layered hexagonal MoMgN₂, +2% uniaxial strain along [0001], other dimensions held
functional: TPSS
theoretical bandgap: 0.9 eV